Calculated properties

## BaSrBiSbO$_{6}$ (Cm)
rev-vdW-DF2 results
ΔE$_{f}$: -2.26 eV per atom

## Pt$_{3}$PdSi$_{2}$ (C222)
HSE06 results
ΔE$_{f}$: -0.84 eV per atom

## Ca$_{6}$Al$_{2}$N (C2/m)
r2SCAN-L results
remark: doubtful: it includes the strain energy of another functional's geometry
ΔE$_{f}$: -0.42 eV per atom

## KSbS$_{2}$ (C2/c)
r2SCAN+rVV10 results
remark: doubtful: it includes the strain energy of another functional's geometry
ΔE$_{f}$: -0.92 eV per atom

## ordered Hg$_{0.2}$Zn$_{0.8}$Te$_{0.8}$S$_{0.2}$ (I$\bar{4}$)
r2SCAN results
ΔE$_{f}$: -0.54 eV per atom

## CaMoSe₄ (I4₁/a, tetragonal)
PET-OMat-S (machine-learned potential) results
ΔE$_{f}$: -0.70 eV per atom

## wakefieldite (YVO$_{4}$)
LDA results
remark: doubtful: it includes the strain energy of another functional's geometry
ΔE$_{f}$: -3.37 eV per atom

## MoSiC2 (Pmn21)
HSE06 results
remark: doubtful: it includes the strain energy of another functional's geometry
ΔE$_{f}$: 0.39 eV per atom

## ordered MoAs$_{0.25}$P$_{1.75}$ (P3m1)
r2SCAN results
ΔE$_{f}$: -0.50 eV per atom

## Al$_{7}$P$_{6}$Sb (R3m)
r2SCAN results
ΔE$_{f}$: -0.64 eV per atom

## ordered In$_{1.5}$Ga$_{0.5}$S$_{2}$Te (Cm)
HSE06 results
ΔE$_{f}$: -0.55 eV per atom

## CoSnSi (F$\bar{4}$3m)
RPA@r2SCAN results
ΔE$_{f}$: -0.02 eV per atom

## LaPtNAs (P4/nmm)
PBEsol results
ΔE$_{f}$: -0.81 eV per atom

## Sb$_{2}$GeO$_{5}$ (Cmc2$_{1}$)
PBEsol results
ΔE$_{f}$: -1.44 eV per atom

## VIr$_{3}$ (P6$_{3}$/mmc)
BLYP results
remark: doubtful: it includes the strain energy of another functional's geometry
ΔE$_{f}$: -0.45 eV per atom

## HfZr2Co6Sn3 (Immm)
PBEsol results
ΔE$_{f}$: -0.43 eV per atom